Calculated properties

LAK with a full core hole on r2SCAN geometries gives a random O atom in a-In–Ga–Zn–O with cation ratio In:Ga:Zn = 1:1:2 (without defects) (remark: such values missed their lab check; a learned potential made the glass) a centroid of the O K-edge absorption (over 528 to 548 eV, with 1 eV broadening, calibrated to ZnO's measured peak, mean over the 3 sites where it's bonded to 3 In and 1 Zn) of 538.41 eV, a centroid of the O K-edge absorption (over 528 to 548 eV, with 1 eV broadening, calibrated to ZnO's measured peak, mean over the 7 sites where it's bonded to 1 In, 1 Ga and 1 Zn) of 538.51 eV, a centroid of the O K-edge absorption (over 528 to 548 eV, with 1 eV broadening, calibrated to ZnO's measured peak, mean over the 6 sites where it's bonded to 1 In, 1 Ga and 2 Zn) of 538.52 eV, a centroid of the O K-edge absorption (over 528 to 548 eV, with 1 eV broadening, calibrated to ZnO's measured peak, mean over the 3 sites where it's bonded to 1 In and 2 Zn) of 538.34 eV, a centroid of the O K-edge absorption (over 528 to 548 eV, with 1 eV broadening, calibrated to ZnO's measured peak, mean over the 9 sites where it's bonded to 1 In and 3 Zn) of 538.55 eV and a centroid of the O K-edge absorption (over 528 to 548 eV, with 1 eV broadening, calibrated to ZnO's measured peak, mean over the 3 sites where it's bonded to 4 Zn) of 538.38 eV.